Simulation summary

Compound & System & Functional & C_Q(⁶⁹Ga) [MHz] & Electric field gradient asymmetry parameter & Site spin magnetisation (Voronoi-cell integration) [electrons] & Atomic s spin population ρ_s (PAW sphere) [electrons] & p-projected spin magnetization within the atom's PAW sphere [electrons] & d contribution to the site's PAW-sphere spin magnetisation [electrons] \\
\hline
wurtzite gallium(III) nitride & defect pair of arsenic at the nitrogen position and a vacancy on the nitrogen sublattice, charge 0, spin 1/2, about Cs symmetry, nucleus: Ga with 3 N at 1.94 to 1.99 Å, with the most spin, mean of 2 alike & DFT-HSE06 & 27.5 & 0.32 & 0.172 & 0.039 & 0.055 & 0.007 \\